When a slab model of the orthorhombic Pbcn ZrO₂ (100) surface (free-standing, 4 cation layers) (indexed on a 5.0 × 5.6 × 5.2 Å cell, bare) is calculated with r2SCAN+rVV10 (remark: not checked against measurements; the Pbcn crystal isn't quite a minimum; the film left that phase as it relaxed, and what it became depends on the search), the cation Bader charge averaged over cation layer 1 on both sides (layer 1 = outermost) is 2.58 e and the cation Bader charge averaged over cation layer 2 on both sides (layer 1 = outermost) is 2.66 e.
When a freestanding Hf₀.₅Zr₀.₅O₂ membrane with (211) faces and 5 cation layers, derived from the antipolar orthorhombic Pbca polymorph (indexed on a 10.0 × 5.2 × 5.1 Å cell, Hf and Zr in alternate planes, with 4 H2O taken up on each face per 90 Å² cell) is calculated with r2SCAN+rVV10 (remark: not checked against measurements; sensitive to the arrangement of H), the mean cation q_Bader (cation layer 1 from the higher-E_vac face) is 2.67 e, the mean cation q_Bader (cation layer 2 from the higher-E_vac face) is 2.67 e, the mean cation q_Bader (cation layer 3 from the higher-E_vac face) is 2.67 e, the mean cation q_Bader (cation layer 4 from the higher-E_vac face) is 2.67 e and the mean cation q_Bader (cation layer 5 from the higher-E_vac face) is 2.67 e.
When a free-standing (101) film of 4 cation layers cut from tetragonal (P42/nmc) HfO2 (indexed on a 3.6 × 3.6 × 5.2 Å cell, bare) is calculated with r2SCAN+rVV10 (remark: not checked against measurements), the cation Bader charge averaged over cation layer 1 on both sides (layer 1 = outermost) is 2.67 e and the cation Bader charge averaged over cation layer 2 on both sides (layer 1 = outermost) is 2.68 e.